DFT results

Q: What does HSE06 (partly with r2SCAN force constants) + T-matrix give for La incorporated on the Si sublattice in 3C-SiC (charge -1) (remark: not checked against measurements; the defect's scattering is probably a little low; a weak resonance can come from the cell's size; from a small supercell, whose images affect the defect strongly)?
A: The resonant phonon-scattering frequency is 3.2 THz.

Q: What does r²SCAN give for an O atom (bonded to 1 In, 1 Ga and 2 Zn; 2.47 Å from the defect) at interstitial H (charge -1; as H on metal; nearest metals Zn at 1.6 Å, Zn at 1.7 Å, In at 3.2 Å, In at 3.4 Å and Zn at 3.4 Å) in a-InGaZnO₄ at a low density of 5.53 g/cm³ (remark: not checked against measurements; a learned potential made the glass; usually not the lowest form at this charge; without the cell's charged background, about 0.2 eV higher per unit of positive charge; with the core hole its sign may differ)?
A: The initial-state O 1s binding-energy shift (relative to its element's mean in the defect-free film) is 0.04 eV and the initial-state O 1s binding-energy shift (relative to the same atom without the defect) is 0.13 eV.

Q: What does r2SCAN-D4//ωB97X-D3(BJ) give for the gas-phase dissociation SiMe3(dmae) → SiMe3 + dmae (dmae: 2-dimethylaminoethoxo) (remark: not checked against measurements)?
A: The bond dissociation energy at 0 K is 4.49 eV.

Q: What does r²SCAN give for an O atom (bonded to 3 In; 3.94 Å from the defect) at an O vacancy holding one H (charge +1; as H on metal; the missing O was bonded to 3 In and 1 Zn; nearest metals In at 2.0 Å, In at 2.4 Å, In at 2.5 Å, Zn at 2.9 Å and In at 3.4 Å) in amorphous In-Ga-Zn-O (In:Ga:Zn = 5:1:3) (remark: such values missed their lab check; a learned potential made the glass; the structure isn't a minimum in HSE06)?
A: The quadrupole coupling C_Q of ¹⁷O is 3.76 MHz and the field-gradient asymmetry η is 0.58.

Q: What does scalar-relativistic PBE0 give for the isolated neutral F–Ta diatomic system (lowest electronic state found, relative to the separate atoms) (remark: not checked against measurements)?
A: The interaction energy (0.2 Å apart) is 10261.2 eV, the interaction energy (0.25 Å apart) is 6284.3 eV, the interaction energy (0.3 Å apart) is 4062.9 eV, the interaction energy (0.35 Å apart) is 2696.4 eV, the interaction energy (0.4 Å apart) is 1850.4 eV and the interaction energy (0.45 Å apart) is 1311.3 eV.

Q: What does HSE06 on r2SCAN+rVV10 geometries give for a 0°-aligned HfS₂-on-ZrS₂ heterobilayer in the AbC AbC registry (sites lettered from the bottom, anions in capitals, strained to a common lattice) (remark: not checked against measurements)?
A: The computed band gap is 1.9 eV.

Task: estimate the r2SCAN+rVV10 result for one N2 molecule in hydrogen-free a-SiOC containing 9 at.% carbon (Si₄₂C₁₀O₆₄ cell) (at one cell's bottleneck, in a ring of 6 Si, 1 C and 5 O atoms, centred 1.73 Å from the nearest atom of the undisturbed glass, closest contact N to O 2.29 Å) (remark: not checked against measurements; the glass is a bond-switching model; for the intact gas, which may also react with the glass).
Answer: barrier to permeation (highest point of the easiest path through the glass, relative to the free gas) 2.81 eV, barrier to diffusion (highest point of the easiest path through the glass, relative to the lowest site) 3.12 eV and zero-point correction to the barrier to permeation 0.07 eV

Task: estimate the LAK + Landauer transport result for the asymmetric 82° (-5 5 -6)/(2 1 -1) boundary in a θ-CuAl₂ bicrystal (remark: the same calculation in r2SCAN missed its lab check on pure metals' clean boundaries).
Answer: specific resistance 0.731 fΩ m², mean electron reflection probability (incident from the (-5 5 -6) grain) 41.8 %, mean electron reflection probability (incident from the (2 1 -1) grain) 40.0 % and Landauer conductance per area 0.5594 ×10¹⁵ S/m²

Task: estimate the CCSD(T)//ωB97X-D3(BJ) result for gaseous Ru(allyl) (name: (allyl)ruthenium) (remark: not checked against measurements).
Answer: vertical ionization energy 6.68 eV and adiabatic ionization energy 6.60 eV

Q: What does r2SCAN+rVV10//rev-vdW-DF2 give for the reaction EtCpH* → (EtCp)* + H* on Al/Ir-terminated IrAl(110) (EtCpH: 1-ethylcyclopentadiene) (remark: not checked against measurements)?
A: The reaction energy (each species adsorbed separately) is 0.07 eV.

Task: estimate the RPBE result for Ru incorporated on the Co sublattice next to a Co-site vacancy in fluorite-type CoSi₂ (space group Fm-3m) (in the lowest form on its migration path) (remark: a rival form or path lies close; not checked against measurements).
Answer: lowest principal value of the elastic dipole (positive if it expands the crystal) -2.1 eV, middle principal value of the elastic dipole (positive if it expands the crystal) 1.1 eV and highest principal value of the elastic dipole (positive if it expands the crystal) 3.3 eV

Q: What does HSE06 ΔSCF on r2SCAN geometries give for Y on Hf's site in HfZrO4 (space group Pc) (polar orthorhombic phase, Hf and Zr in alternate (001) planes, charge -1, atom: O with 1 Zr at 2.06 Å, 1 Hf at 2.07 Å and 1 Y at 2.16 Å, 2.2 Å from the defect) (remark: such values missed their lab check)?
A: The core-level O 1s binding-energy shift (relative to the same site in the perfect crystal) is -0.42 eV and the core-level O 1s binding-energy shift (relative to the mean over O's sites in the perfect crystal) is -0.66 eV.

Task: estimate the HSE06 on r2SCAN+rVV10 geometries result for cubic rocksalt (B1) Al₀.₇₅Sc₀.₂₅N doped with hafnium on 18.8% of the cation sites, charge-balanced by vacancies on 6.25% of the cation sites (stress-free, one quasi-random Al24Sc12Hf9N48 cell) (remark: the same calculation in r2SCAN+rVV10 missed its lab check).
Answer: energy relative to the wurtzite phase 11.8 meV per formula unit

Q: What does transition-state theory on RPBE//r2SCAN+rVV10 give for the reaction O-H* + Hf(OiPr)4 → O-Hf(OiPr)3* + iPrOH (first ligand exchange) on monoclinic HfO₂(-111) with hydroxyl coverages of 2.3 OH/nm² (terminal) and 2.3 OH/nm² (bridging) (1.31 nm² cell) (remark: r2SCAN+rVV10 missed its lab check on barriers; the products lie above the transition state)?
A: The log10 of the rate constant of crossing the barrier in s⁻¹ (from the adsorbed state, 100 °C) is 5.7, the log10 of the rate constant of crossing the barrier in s⁻¹ (from the adsorbed state, 200 °C) is 7.2 and the log10 of the rate constant of crossing the barrier in s⁻¹ (from the adsorbed state, 300 °C) is 8.1.

Task: estimate the GGA-PBEsol result for monoclinic P21/c HfO₂ co-doped with In (3.12%) and Nb (3.12%) on the cation sublattice (stress-free, one quasi-random Hf30InNbO64 cell) (remark: not checked against measurements).
Answer: shortest edge of the pseudocubic cell 5.096 Å, middle edge of the pseudocubic cell 5.174 Å and longest edge of the pseudocubic cell 5.273 Å

Task: estimate the DD-r2SCAN result for Pᵢ migration in zinc-blende Si₀.₅Ge₀.₅ (an ordered alloy, path: the lowest for long-range travel, charge +1) (remark: not checked against measurements).
Answer: migration barrier 0.50 eV

Q: What does HSE06 on r2SCAN+rVV10 geometries give for antipolar orthorhombic (Pbca) Hf0.5Zr0.5O2 with Y on 12.5% of the cation sites, Ce on 6.25% of the cation sites and compensating vacancies on 3.12% of the O sites (stress-free, one quasi-random Hf13Zr13Y4Ce2O62 cell) (remark: not checked against measurements; the polar phase is strongly distorted; a more distorted form of the stress-free polar phase is lower)?
A: The highest filled level relative to the polar Pca21 phase's (aligned at the anions) is -0.10 eV and the lowest empty level relative to the polar Pca21 phase's (aligned at the anions) is -0.71 eV.

Q: What does ωB97X-D3(BJ) give for the TS for the gas-phase reaction of CH₃C(O)OH with cyclo[OSiH₂OSiH₂] to give CH₃C(O)OSiH₂OSiH₂OH (singlet path; second reactant: a molecular model of a siloxane ring of two Si; surface modeled: silica)?
A: The Si-O distance (forming bond) is 1.82 Å and the Si-O Mayer bond order (forming bond) is 0.72.

Task: estimate the scalar-relativistic PBE0 result for an isolated pair of neutral Mg and Sc atoms (lowest electronic state found, relative to the separate atoms) (remark: not checked against measurements).
Answer: interaction energy (2.8 Å apart) 0.131 eV

Task: estimate the HSE result for the nitrogen-on-oxygen substitutional defect in amorphous indium-gallium-zinc oxide (In:Ga:Zn molar ratio of 1:4:1) (at an O site originally bonded to Ga at 1.88 Å, Ga at 1.89 Å, Ga at 2.00 Å, Fermi level at the conduction band minimum, against ½N2 and ½O2) (remark: a learned potential made the glass; not checked against measurements, and a related check on crystals missed; one site in one model; may include the glass's own relaxation; includes a lasting rearrangement of the glass).
Answer: formation energy (charge +1) 6.32 eV

Task: estimate the LAK on r2SCAN geometries result for a Ga atom (bonded to 4 O; 3.88 Å from the defect) at an O vacancy holding one H (charge +1; as H on metal; the missing O was bonded to 1 In and 2 Zn; nearest metals Zn at 1.8 Å, In at 2.0 Å, Zn at 2.8 Å, Zn at 2.9 Å and Zn at 3.0 Å) in amorphous In-Ga-Zn-O (In:Ga:Zn = 1:1:2) (remark: such values missed their lab check; a learned potential made the glass).
Answer: quadrupole coupling C_Q of ⁷¹Ga 22.0 MHz

Q: What does GGA-PBEsol give for wurtzite GaN with B on 16.7% of the cation sites ((0001) film at +1% biaxial strain, one quasi-random Ga40B8N48 cell, uniform polarization reversal through the layered hexagonal structure) (remark: not checked against measurements)?
A: The switching barrier is 389.4 meV per formula unit and the energy of the reversed state relative to the start, with the dopants left in place is 2.5 meV per formula unit.

Task: estimate the r2SCAN+rVV10 with PBEsol's Born charges and ε∞ result for an anatase cell of 8 TiO₂ units with 2 of its titanium atoms replaced by silicon (one quasi-random cell, stress-free, space group C2/m, the ideal anatase cell's axes a ≤ b, single domain at 0 K and fixed strain) (remark: this method missed its lab check).
Answer: mean static permittivity 29.2, static permittivity along a 32.5, static permittivity along b 32.9 and static permittivity along c 22.3

Task: estimate the HSE06-D3(BJ)//r2SCAN+rVV10 result for the reaction ZrI2* + F* + SiI4(g) → ZrI3* + SiFI3(g) at a top Zr atom (originally bonded to 6 F) on (100) face of β-ZrF₄ (1.54 nm² cell) (remark: not checked against measurements).
Answer: reaction energy of the ligand's uptake 0.71 eV